crystal, space group, case, method, remark, electron affinity [eV], experiment
O2SSc2 (0001), "P63/mmc, #194", "terminated by O over Sc, from the bulk band edges", r2SCAN meta-GGA, -, 3.17, -
sulvanite Cu3NbS4 (110), "P-43m, #215", "terminated by half a plane of Cu2S2 over CuNbS2, from the bulk band edges", r2SCAN meta-GGA, -, 3.20, -
AlDyO3 perovskite (100), -, "terminated by 2 O over Dy, from the bulk band edges", HSE06 hybrid DFT, 4f levels left out, 0.37, -
BaO3Ti (001), "C2221, #20", "terminated by O (out of BaO3) over Ti, from the bulk band edges", r2SCAN meta-GGA, -, 5.83, BaO3Ti (P4mm): electron affinity = 3.82 eV